With r2SCAN on r2SCAN+rVV10 geometries, we obtain for an isolated ZnO(0001) slab of 7 cation planes built from the P6_3mc wurtzite phase (2×2 cell, with 2 × (OH⁻ added on the positive face and H⁺ added on the negative face), doped with 1 In for Zn and 1 N for O per 36 Å² cell, dopants in the outermost cation layer at the polarization's negative face) (remark: not checked against measurements) a solution energy (taking up bixbyite In2O3 and NH3 and giving off wurtzite ZnO and H2O) of 1.191 eV per In.
Calculations on an M-phase (P21/c) HfO2 (-111) film with 6 layers of metal ions and vacuum on both sides (unpassivated, 44 Å² cell containing 2 In_Hf and 1 oxygen vacancy, dopants in the second cation layer from the surface) with one-shot HSE06 on r2SCAN+rVV10 orbitals and geometries (remark: not checked against measurements; includes a move of the O vacancy to the surface) yield an E_sol per In (bixbyite In2O3 → monoclinic HfO2) of 0.741 eV per In.